DFT results

| Compound | Symmetry | System | Method | Remark | Result |
|---|---|---|---|---|---|
| a-In-Ga-O (cation ratio In:Ga = 1:2) | - | O atom (bonded to 1 In and 2 Ga at 1.81 to 2.20 Å) (the higher in coupling of 2 such), defect-free, quenched sample 6 | r²SCAN | such values missed their lab check; a learned potential made the glass | C_Q(¹⁷O) 6.51 MHz; asymmetry parameter of the nuclear quadrupole interaction 0.51 |
| In-Ga-Zn oxide (amorphous, 2:1:3 metal atomic ratio) | - | In atom (bonded to 6 O; 3.69 Å from the defect) at interstitial H (charge -1; as H on metal; nearest metals Zn at 1.5 Å, Zn at 1.8 Å, Zn at 1.9 Å, Zn at 2.9 Å and Zn at 3.4 Å) | r²SCAN | such values missed their lab check, which had only other elements; a learned potential made the glass; usually not the lowest form at this charge; includes a lasting rearrangement of the glass | indium-115 quadrupolar coupling C_Q 247 MHz; asymmetry parameter of the nuclear quadrupole interaction 0.46 |
| vacancy-compensated Mg-doped Pca2₁ Hf₀.₅Zr₀.₅O₂, Mg on 6.25% of cation sites and vacancies on 3.12% of O sites | - | clamped to the polar phase's (001) plane at 0% biaxial strain, in its own lowest orientation, one quasi-random Hf15Zr15Mg2O62 cell | r2SCAN+rVV10 | - | effective CN of Mg 5.1; mean bond length at Mg sites 2.075 angstrom; effective CN of Hf 6.6; mean bond length at Hf sites 2.123 angstrom; effective CN of Zr 6.6; mean bond length at Zr sites 2.141 angstrom |
| polar orthorhombic (Pca21) ZrO2 with La on 3.12% of the cation sites and V on 3.12% of the cation sites | - | stress-free, one quasi-random Zr30LaVO64 cell | HSE | not checked against measurements | calculated electronic band gap (counting any defect levels) 3.53 eV |
| silicon nitride wet-etch step in which water, aided by HF, cleaves the Si-N bond of the model cluster Si(NH₂)₃-NH₂ in aqueous solution | - | 3 further explicit waters, etchant at 1 mol/L, associative path | ωB97M-V/SMD//B3LYP-D4 | this method missed its lab check; another of the molecules may react from a side branch more easily; ωB97M-V's Si-N barriers are far below those from measured etch rates | effective activation Gibbs energy at 25 °C (maximum rise above the lowest preceding minimum, reactants included) 39.5 kJ mol⁻¹; log₁₀(k_TST/s⁻¹) per bond (25 °C, [etchant] = 1 M) 5.9 |
| m-ZrO₂ | - | pair made of a Nb dopant on a Zr site and a Sc dopant on a Zr site, charge -1, spin 1/2, about C1 symmetry, nucleus: O with 3 Zr at 2.16 to 2.27 Å and 1 Nb at 2.17 Å, 2.17 Å from the atom with the most spin | PBEsol on HSE06 geometries | - | ¹⁷O A_iso 2.33 MHz; axial component of the ¹⁷O hyperfine tensor, (A∥ − A_iso)/2 -3.62 MHz; eQV_zz/h at the ¹⁷O nucleus -1.09 MHz; net unpaired spin inside the atomic Voronoi polyhedron 0.036 electrons |
| dissociation of adsorbed CH₃CH₂OH into adsorbed CH₃CHOH and H on CH₂CHCHCH₂-precovered Ru(0001) (2.0 CH₂CHCHCH₂ per nm²) | - | 1.02 nm² cell | harmonic transition-state theory on r2SCAN+rVV10//rev-vdW-DF2 | the same calculation in rev-vdW-DF2 missed its lab check on clean surfaces' barriers | log10 of the rate constant of the forward reaction in s⁻¹ at 200 °C 6.3; log10 of the rate constant of the forward reaction in s⁻¹ at 300 °C 7.3; log10 of the rate constant of the forward reaction in s⁻¹ at 400 °C 8.1; log10 of the reverse rate constant in s⁻¹ at 300 °C, per site at unit coverages 4.8 |
| HfZrO₄ | Pc, no. 7 | pair made of a N dopant on an O site and a Si dopant on a Hf site, polar orthorhombic phase, Hf and Zr in alternate (001) planes, charge -1, at a 4-fold site of O, C1 symmetry, local vibrational mode: the 3rd highest of 3 | PBEsol at r2SCAN's lattice | its lab check passed, but had no case like this | harmonic wavenumber ν̃ 824 cm⁻¹ |